{"formula": "SSe5W3", "sg": "C2/m", "case": "temperature: 300, bands: hse06, carriers: holes, doping: 19", "xc": "perturbation theory (r2SCAN)", "electronic relative permittivity εel provided to AMSET": 11.5}
{"formula": "Cu2NiO6Te", "sg": "Ibca", "case": "temperature: 300", "xc": "r2SCAN+U", "remark": "without scattering by spins", "maximum directional κL at 300 K from the r2SCAN+U phonon Boltzmann transport equation [W/m·K]": 1.74, "average κL at 300 K without isotope scattering (r2SCAN+U, phonon BTE) [W/m·K]": 1.66, "a-axis lattice thermal conductivity κ_lat at 300 K (r2SCAN+U, phonon BTE) [W/m·K]": 1.61, "b-axis lattice thermal conductivity κl at T = 300 K from Boltzmann transport theory at the r²SCAN+U level [W/m·K]": 1.74, "phonon thermal conductivity in the c direction at 300 K from the BTE with r2SCAN+U force constants [W/m·K]": 1.63}
{"formula": "α-BW", "sg": "I4_1/amd", "case": "(105)-oriented surface", "xc": "PBEsol", "work function [eV]": 5.0}
{"formula": "2H-AgCoO2", "xc": "r²SCAN", "αV/3 at 300 K (r2SCAN, full QHA) [10⁻⁶/K]": 6.7, "fraction of the positive contribution to thermal expansion canceled by modes with negative Grüneisen parameters at 300 K (r2SCAN) [%]": 5, "lowest linear thermal expansion coefficient in any direction at 300 K (r2SCAN) [10⁻⁶/K]": 5.2, "maximum coefficient of linear thermal expansion in any direction at 300 K (r2SCAN) [10⁻⁶/K]": 7.2}
{"formula": "NSr2", "sg": "R-3m", "xc": "r2SCAN+rVV10", "shear modulus G [GPa]": 11, "E-modulus [GPa]": 30}
{"formula": "AsInTeZn", "sg": "I2_12_12_1", "case": "(110)-oriented surface", "xc": "r2SCAN+rVV10", "E_surf [J m-2]": 0.6}
{"formula": "CdBe4Te5", "sg": "I-4", "xc": "r2SCAN+rVV10", "V/N [Å^3/atom]": 24}
{"formula": "O10Sn3Ti2", "sg": "Cmm2", "xc": "r2SCAN+rVV10", "crystal density [g/cm3]": 5.97, "E_compound − E_competing phases [meV atom⁻¹]": 30, "cohesive energy [eV atom⁻¹]": 5.74}
{"formula": "SeSi", "sg": "C2/m", "xc": "HSE06", "computed VBM–CBM gap [eV]": 0.5}
{"formula": "Ge7HoIr3", "sg": "R-3c", "case": "(11-23)-oriented surface", "xc": "r2SCAN+rVV10", "E_surf [J m-2]": 1.4}
{"formula": "Mo2Nb3Ru", "sg": "P-3m1", "xc": "r2SCAN, for the best-conducting or the mean polarisation", "remark": "above a zero of ε1 at 1.01 eV that is too damped to count", "lowest plasmon excitation energy (polarization-averaged or polarized along the best-conducting direction) [eV]": 10.83}
{"formula": "B2Ba3Pt7", "sg": "R-3m", "case": "(10-14)-oriented surface", "xc": "r²SCAN", "work function [eV]": 2.6}
{"formula": "AgPrSb2", "sg": "P4/nmm", "xc": "r²SCAN", "V/N [Å^3/atom]": 26}
{"formula": "hexagonal Si2Ta", "case": "(10-13)-oriented surface", "xc": "r²SCAN", "E_surf [J m-2]": 2.3}
{"formula": "ScNbC2", "sg": "R-3m", "xc": "r²SCAN", "electrical resistivity due to phonon scattering at 300 K in the direction of highest conductivity (r²SCAN plus any spin-orbit coupling correction) [uOhm cm]": 25.26}
{"formula": "SbSc3Te3", "sg": "Pm-3m", "case": "(110)-oriented surface", "xc": "r2SCAN+rVV10", "E_surf [J m-2]": 0.7}
{"formula": "RbSe4Sm", "sg": "P4/nbm", "case": "(001)-oriented surface", "xc": "r2SCAN+rVV10", "remark": "4f levels left out", "ionisation energy [eV]": 1.2}
{"formula": "Lu2O5Zr", "sg": "C2/c", "xc": "r²SCAN", "crystal density [g/cm3]": 7.90, "E_compound − E_competing phases [meV atom⁻¹]": 66, "cohesive energy [eV atom⁻¹]": 7.33}
{"formula": "AlCl3", "sg": "C2/m", "case": "(100)-oriented surface", "xc": "r2SCAN+rVV10", "E_surf [J m-2]": 0.1}
{"formula": "cadmium thiogallate (CdGa2S4)", "xc": "AMSET without the carriers' screening of phonons (r2SCAN's bands fitted to HSE06's, with spin-orbit coupling)", "electron mobility at 900 K (AMSET) [cm²/(V s)]": 31, "peak n-type thermoelectric power factor S²σ at 900 K from AMSET [μW/(cm K²)]": 3.9, "thermoelectric power from AMSET for 10¹⁹ electrons/cm³ at 900 K [uV/K]": -258, "zT_max (n-type, 900 K, assumed κ_lat)": 0.28, "electron drift mobility along the second-best axis at T = 900 K from AMSET [cm²/(V s)]": 32, "inverse electron lifetime due to polar phonons in the impurity-free crystal at 900 K [per ps]": 200.0}
{"formula": "GaP3Sr3", "sg": "Cmce", "case": "(100)-oriented surface", "xc": "r2SCAN+rVV10", "E_surf [J m-2]": 0.6}
{"formula": "AgGaMgSe3", "sg": "Cm", "xc": "r²SCAN", "largest principal value of the r2SCAN BTE lattice thermal conductivity tensor at 300 K [W/m·K]": 2.28}
{"formula": "Cu3SSe3Ta", "sg": "R3m", "xc": "HSE06", "V/N [Å^3/atom]": 23}
{"formula": "Al3As4Ga", "sg": "P-43m", "xc": "DD-r2SCANH with spin-orbit coupling", "computed VBM–CBM gap [eV]": 2.0, "lab value": "Ga0.25Al0.75As (alloy, F-43m): band gap 2.0 eV (300 K, indirect, Schottky barrier photoresponse)"}